Task: estimate the DFT (PBEsol) result for NiAgYB2C [I-4m2, tetragonal].
Answer: second-order elastic constant C33 314.0 GPa, second-order elastic constant C44 44.65 GPa, Drude ħω_p (rms average over x, y and z) 4.721 eV, in-plane Drude plasma frequency 4.936 eV, intraband plasma frequency ω_p (E ∥ c) 4.260 eV and orientation-averaged ρλ product 10.98 10⁻¹⁶ Ω m²

Task: estimate the DFT (PBEsol) result for Zn2CuNiAg2Ti2 [P-4m2, tetragonal].
Answer: second-order elastic constant C33 155.8 GPa, second-order elastic constant C44 62.53 GPa, polycrystalline Poisson's ratio ν (Hill average) 0.399, longitudinal wave speed c_L in a polycrystal 4.728 km/s, transverse sound velocity v_t of the polycrystalline aggregate 1.938 km/s and elastic Debye temperature θ_D 269.8 K

Q: What does HSE06 hybrid DFT give for Ca2NbO4 [I4/mmm]?
A: The second-order elastic constant C33 is 252.2 GPa, the second-order elastic constant C44 is 55.55 GPa, the polycrystalline Poisson's ratio ν (Hill average) is 0.342, the longitudinal wave speed c_L in a polycrystal is 7.221 km/s, the transverse sound velocity v_t of the polycrystalline aggregate is 3.542 km/s and the elastic Debye temperature θ_D is 498.4 K.

Q: What does HISS give for Ga3MgBa [I-4m2, tetragonal]?
A: The second-order elastic constant C33 is 86.62 GPa, the second-order elastic constant C44 is 49.37 GPa, the polycrystalline Poisson's ratio ν (Hill average) is 0.185, the longitudinal wave speed c_L in a polycrystal is 4.335 km/s, the transverse sound velocity v_t of the polycrystalline aggregate is 2.696 km/s and the elastic Debye temperature θ_D is 308.3 K.

Task: estimate the DFT (PBEsol) result for Ga2IrRuLu [I-4m2, tetragonal].
Answer: second-order elastic constant C33 191.3 GPa, second-order elastic constant C44 8.65 GPa, Drude ħω_p (rms average over x, y and z) 2.615 eV, in-plane Drude plasma frequency 2.802 eV, intraband plasma frequency ω_p (E ∥ c) 2.192 eV and orientation-averaged ρλ product 29.03 10⁻¹⁶ Ω m²

Task: estimate the DFT (PBEsol) result for ZnAgSrGe2 [I-4m2, tetragonal].
Answer: second-order elastic constant C33 123.5 GPa, second-order elastic constant C44 41.77 GPa, polycrystalline Poisson's ratio ν (Hill average) 0.261, longitudinal wave speed c_L in a polycrystal 4.240 km/s, transverse sound velocity v_t of the polycrystalline aggregate 2.412 km/s and elastic Debye temperature θ_D 292.8 K

Task: estimate the HSE06 hybrid DFT result for RhFeSrP2 [I-4m2, tetragonal].
Answer: second-order elastic constant C33 113.0 GPa, second-order elastic constant C44 37.89 GPa, polycrystalline Poisson's ratio ν (Hill average) 0.253, longitudinal wave speed c_L in a polycrystal 5.493 km/s, transverse sound velocity v_t of the polycrystalline aggregate 3.161 km/s and elastic Debye temperature θ_D 404.4 K

Q: What does HSE12s give for RuNiLaGe2 [I-4m2, tetragonal]?
A: The second-order elastic constant C33 is 157.8 GPa, the second-order elastic constant C44 is 90.78 GPa, the polycrystalline Poisson's ratio ν (Hill average) is 0.237, the longitudinal wave speed c_L in a polycrystal is 5.268 km/s, the transverse sound velocity v_t of the polycrystalline aggregate is 3.094 km/s and the elastic Debye temperature θ_D is 390.7 K.

Q: What does DFT (PBEsol) give for TaZr2B6 [P6/mmm, hexagonal]?
A: The second-order elastic constant C33 is 442.2 GPa, the second-order elastic constant C44 is 258.8 GPa, the polycrystalline Poisson's ratio ν (Hill average) is 0.171, the longitudinal wave speed c_L in a polycrystal is 8.421 km/s, the transverse sound velocity v_t of the polycrystalline aggregate is 5.307 km/s and the elastic Debye temperature θ_D is 815.9 K.

Q: What does vdW-DF2 give for Ga2MnCr3 [P4mm, tetragonal]?
A: The second-order elastic constant C33 is 217.6 GPa, the second-order elastic constant C44 is 88.27 GPa, the polycrystalline Poisson's ratio ν (Hill average) is 0.281, the longitudinal wave speed c_L in a polycrystal is 6.097 km/s, the transverse sound velocity v_t of the polycrystalline aggregate is 3.366 km/s and the elastic Debye temperature θ_D is 473.9 K.

Task: estimate the DFT (PBEsol) result for BaAgAl6 [P4/mmm].
Answer: second-order elastic constant C33 127.3 GPa, second-order elastic constant C44 36.17 GPa, polycrystalline Poisson's ratio ν (Hill average) 0.275, longitudinal wave speed c_L in a polycrystal 5.245 km/s, transverse sound velocity v_t of the polycrystalline aggregate 2.923 km/s and elastic Debye temperature θ_D 350.9 K

Q: What does DFT (PBEsol) give for Mg3TiRh4 [P4/mmm]?
A: The second-order elastic constant C33 is 218.1 GPa, the second-order elastic constant C44 is 80.90 GPa, the polycrystalline Poisson's ratio ν (Hill average) is 0.287, the longitudinal wave speed c_L in a polycrystal is 5.684 km/s, the transverse sound velocity v_t of the polycrystalline aggregate is 3.108 km/s and the elastic Debye temperature θ_D is 423.8 K.

Q: What does HSE06 hybrid DFT give for LaLu2In3 [P4/mmm]?
A: The second-order elastic constant C33 is 81.32 GPa, the second-order elastic constant C44 is 49.66 GPa and the polycrystalline Poisson's ratio ν (Hill average) is 0.285.

Task: estimate the DFT (PBEsol) result for HfZrCGe [P-6m2].
Answer: second-order elastic constant C33 276.6 GPa, second-order elastic constant C44 113.6 GPa, polycrystalline Poisson's ratio ν (Hill average) 0.246, longitudinal wave speed c_L in a polycrystal 5.599 km/s, transverse sound velocity v_t of the polycrystalline aggregate 3.251 km/s and elastic Debye temperature θ_D 427.9 K

Task: estimate the WC result for Cs2SCl4Br2 [I4/mmm, tetragonal].
Answer: second-order elastic constant C33 18.28 GPa, second-order elastic constant C44 8.74 GPa, polycrystalline Poisson's ratio ν (Hill average) 0.252, longitudinal wave speed c_L in a polycrystal 2.485 km/s, transverse sound velocity v_t of the polycrystalline aggregate 1.431 km/s and elastic Debye temperature θ_D 152.2 K

Task: estimate the DFT (PBEsol) result for Ga2IrRuY [I-4m2, tetragonal].
Answer: second-order elastic constant C33 184.8 GPa, second-order elastic constant C44 21.84 GPa, Drude ħω_p (rms average over x, y and z) 2.733 eV, in-plane Drude plasma frequency 2.908 eV, intraband plasma frequency ω_p (E ∥ c) 2.344 eV and orientation-averaged ρλ product 26.02 10⁻¹⁶ Ω m²

Task: estimate the rVV10 result for Hf2ZrSe4Te2 [P3m1, trigonal].
Answer: second-order elastic constant C33 43.03 GPa, second-order elastic constant C44 11.45 GPa and polycrystalline Poisson's ratio ν (Hill average) 0.238

Task: estimate the HSE06 hybrid DFT result for Al3Pd2Sc3Si [P-62m, hexagonal].
Answer: second-order elastic constant C33 152.9 GPa, second-order elastic constant C44 69.79 GPa, polycrystalline Poisson's ratio ν (Hill average) 0.260, longitudinal wave speed c_L in a polycrystal 6.342 km/s, transverse sound velocity v_t of the polycrystalline aggregate 3.615 km/s and elastic Debye temperature θ_D 459.8 K

Task: estimate the DFT (PBEsol) result for Rh2FeTa3 [P4/mmm, tetragonal].
Answer: second-order elastic constant C33 396.0 GPa, second-order elastic constant C44 83.59 GPa, polycrystalline Poisson's ratio ν (Hill average) 0.369, longitudinal wave speed c_L in a polycrystal 4.880 km/s, transverse sound velocity v_t of the polycrystalline aggregate 2.226 km/s and elastic Debye temperature θ_D 303.9 K

Q: What does DFT (PBEsol) give for RbLi2Sb [R3m]?
A: The second-order elastic constant C33 is 33.93 GPa, the second-order elastic constant C44 is 0.75 GPa and the polycrystalline Poisson's ratio ν (Hill average) is 0.306.

Q: What does DFT (PBEsol) give for CaNiLiGa [R3m]?
A: The second-order elastic constant C33 is 50.25 GPa, the second-order elastic constant C44 is 19.83 GPa, the polycrystalline Poisson's ratio ν (Hill average) is 0.303, the longitudinal wave speed c_L in a polycrystal is 4.434 km/s, the transverse sound velocity v_t of the polycrystalline aggregate is 2.356 km/s and the elastic Debye temperature θ_D is 297.7 K.

Task: estimate the HSE06 hybrid DFT result for Hf4GaSi [I422].
Answer: second-order elastic constant C33 272.5 GPa, second-order elastic constant C44 111.9 GPa, polycrystalline Poisson's ratio ν (Hill average) 0.211, longitudinal wave speed c_L in a polycrystal 4.774 km/s, transverse sound velocity v_t of the polycrystalline aggregate 2.889 km/s and elastic Debye temperature θ_D 354.3 K

Task: estimate the DFT (PBEsol) result for Zr4GeSi [I422, tetragonal].
Answer: second-order elastic constant C33 244.1 GPa, second-order elastic constant C44 113.3 GPa, Drude ħω_p (rms average over x, y and z) 3.557 eV, in-plane Drude plasma frequency 2.880 eV, intraband plasma frequency ω_p (E ∥ c) 4.624 eV and orientation-averaged ρλ product 18.68 10⁻¹⁶ Ω m²

Q: What does DFT (PBEsol) give for InAsO4 [I-4]?
A: The second-order elastic constant C33 is 14.62 GPa, the second-order elastic constant C44 is 6.78 GPa, the polycrystalline Poisson's ratio ν (Hill average) is 0.318, the longitudinal wave speed c_L in a polycrystal is 2.507 km/s, the transverse sound velocity v_t of the polycrystalline aggregate is 1.296 km/s and the elastic Debye temperature θ_D is 162.1 K.

Task: estimate the DFT (PBEsol) result for Al4SrBaO8 [P-31m, trigonal].
Answer: second-order elastic constant C33 151.2 GPa, second-order elastic constant C44 46.97 GPa, polycrystalline Poisson's ratio ν (Hill average) 0.290, longitudinal wave speed c_L in a polycrystal 6.463 km/s, transverse sound velocity v_t of the polycrystalline aggregate 3.513 km/s and elastic Debye temperature θ_D 490.1 K

Task: estimate the DFT (PBEsol) result for SrRuGa [P4/nmm].
Answer: second-order elastic constant C33 42.02 GPa, second-order elastic constant C44 13.97 GPa, Drude ħω_p (rms average over x, y and z) 3.159 eV, in-plane Drude plasma frequency 3.438 eV, intraband plasma frequency ω_p (E ∥ c) 2.511 eV and orientation-averaged ρλ product 19.56 10⁻¹⁶ Ω m²

Task: estimate the DFT (PBEsol) result for InPd4Au [P3m1, trigonal].
Answer: second-order elastic constant C33 290.9 GPa, second-order elastic constant C44 45.39 GPa, Drude ħω_p (rms average over x, y and z) 4.516 eV, in-plane Drude plasma frequency 4.648 eV, intraband plasma frequency ω_p (E ∥ c) 4.241 eV and orientation-averaged ρλ product 10.54 10⁻¹⁶ Ω m²

Q: What does HISS give for Al3Rh2Ti [P4/mmm, tetragonal]?
A: The second-order elastic constant C33 is 216.1 GPa, the second-order elastic constant C44 is 134.3 GPa, the polycrystalline Poisson's ratio ν (Hill average) is 0.257, the longitudinal wave speed c_L in a polycrystal is 6.863 km/s, the transverse sound velocity v_t of the polycrystalline aggregate is 3.927 km/s and the elastic Debye temperature θ_D is 539.6 K.

Q: What does r2SCAN meta-GGA give for B2PSb [I-42d, tetragonal]?
A: The second-order elastic constant C33 is 261.9 GPa, the second-order elastic constant C44 is 149.3 GPa, the polycrystalline Poisson's ratio ν (Hill average) is 0.142, the Vickers hardness (empirical model) is 19.12 GPa, the longitudinal wave speed c_L in a polycrystal is 7.797 km/s and the transverse sound velocity v_t of the polycrystalline aggregate is 5.037 km/s.

Q: What does r2SCAN meta-GGA give for AlGa2BSb4 [P-42m, tetragonal]?
A: The second-order elastic constant C33 is 99.46 GPa, the second-order elastic constant C44 is 49.48 GPa, the polycrystalline Poisson's ratio ν (Hill average) is 0.234, the Vickers hardness (empirical model) is 6.126 GPa, the longitudinal wave speed c_L in a polycrystal is 4.706 km/s and the transverse sound velocity v_t of the polycrystalline aggregate is 2.773 km/s.

Q: What does DFT (PBEsol) give for Pb7SnTe8 [P4/mmm]?
A: The second-order elastic constant C33 is 127.0 GPa, the second-order elastic constant C44 is 15.06 GPa, the polycrystalline Poisson's ratio ν (Hill average) is 0.247, the longitudinal wave speed c_L in a polycrystal is 3.178 km/s, the transverse sound velocity v_t of the polycrystalline aggregate is 1.841 km/s and the elastic Debye temperature θ_D is 189.5 K.

Task: estimate the DFT (PBEsol) result for Ru2CaBGe2 [P4/mmm, tetragonal].
Answer: second-order elastic constant C33 246.9 GPa, second-order elastic constant C44 53.03 GPa, Drude ħω_p (rms average over x, y and z) 3.767 eV, in-plane Drude plasma frequency 3.644 eV, intraband plasma frequency ω_p (E ∥ c) 4.002 eV and orientation-averaged ρλ product 17.52 10⁻¹⁶ Ω m²